First-principles data

Ag4Al3La2Zn (No. 21), silicon-for-aluminum substitution (4-fold site), substituted fraction x = 1/9 by HSE → density of states within about 0.4 eV of the Fermi level 0.513 states/eV per atom
HfN4TaZr2 (No. 156), neutral vacancy on the zirconium sublattice (site 2 of 2), 32-atom supercell by HSE → density of states within about 0.4 eV of the Fermi level 0.271 states/eV per atom
BaMn2O5Sr (No. 123), neutral strontium interstitial, 36-atom supercell by HSE (remark: not the ground state) → density of states within about 0.4 eV of the Fermi level 0.066 states/eV per atom, spin polarisation near the Fermi level 100 %, net spin moment of the cell 34 μB, largest spin moment on one atom 3.685 μB
FeInMn2N (No. 123), neutral iron on the indium site, 30-atom supercell by GGA-PBEsol (remark: doubtful: it relaxed to a cell whose proportions differ from the given one's by over 8%) → density of states within about 0.4 eV of the Fermi level 1.034 states/eV per atom, spin polarisation near the Fermi level -13.54 %, net spin moment of the cell 28.86 μB, largest spin moment on one atom 3.075 μB
O12TaTi5 (No. 12), neutral vacancy on the titanium sublattice (site 3 of 3), 36-atom supercell by HISS (remark: doubtful: the run may have ended in a false, metastable or unconverged electronic or spin state) → density of states within about 0.4 eV of the Fermi level 0.243 states/eV per atom
Ca2Hf3Ir4Zr (No. 21) by r²SCAN → density of states within about 0.4 eV of the Fermi level 0.600 states/eV per atom, energy of mixing from CaHf2Ir2 and CaZr2Ir2 in the I4/mmm structure 1.091 meV/atom
T′-La2CuO4 (I4/mmm), Sc substituting for La, 1 in 10 by GGA-PBEsol → density of states within about 0.4 eV of the Fermi level 0.206 states/eV per atom
MoPt10Ta5 (No. 71) by HSE → density of states within about 0.4 eV of the Fermi level 0.429 states/eV per atom, energy of mixing from Mo3Pt5 and Ta3Pt5 in the Cmmm structure -73.17 meV/atom
WB4 (Immm) by r²SCAN → density of states within about 0.4 eV of the Fermi level 0.088 states/eV per atom, shear modulus (Hill average) 262.2 GPa, Young's modulus (Hill average) 609.3 GPa, Poisson's ratio (Hill average) 0.162, longitudinal speed of sound in a polycrystal 8.576 km/s, transverse speed of sound in a polycrystal 5.447 km/s
Mn2FeCo2Ni7 (P4mm) by r²SCAN → density of states within about 0.4 eV of the Fermi level 0.687 states/eV per atom, spin polarisation near the Fermi level -46.81 %, largest spin moment on one atom 3.619 μB
CGaTa3 (No. 63), hafnium-for-tantalum substitution (15-fold site), substituted fraction x = 1/18 by GGA-PBEsol → density of states within about 0.4 eV of the Fermi level 0.386 states/eV per atom
NaCl-type mercury polonide by SCAN → density of states within about 0.4 eV of the Fermi level 0.564 states/eV per atom
hexagonal yttrium disilicide by optB88-vdW → density of states within about 0.4 eV of the Fermi level 0.523 states/eV per atom
Co2FeNi4 (No. 160) by r2SCAN+rVV10 → density of states within about 0.4 eV of the Fermi level 0.939 states/eV per atom, spin polarisation near the Fermi level -70.95 %, largest spin moment on one atom 2.881 μB
Pt4S3Te5 (No. 156), iodine-for-tellurium substitution (site 2 of 5), substituted fraction x = 1/20 by r2SCAN+D3(BJ) → density of states within about 0.4 eV of the Fermi level 0.333 states/eV per atom
HfWC (P31m), Nb substituting for W, 11.1% Nb by GGA-PBEsol → density of states within about 0.4 eV of the Fermi level 0.500 states/eV per atom